DFT results

pirquitasite (silver zinc tin sulfide) [#82]
functional: LC-ωPBE
remark: without LO-TO splitting
maximum zone-center phonon frequency (no LO-TO splitting): 384 1/cm

B3Al2P4As [#160]
functional: DFT-r2SCAN
remark: without LO-TO splitting
maximum zone-center phonon frequency (no LO-TO splitting): 767 1/cm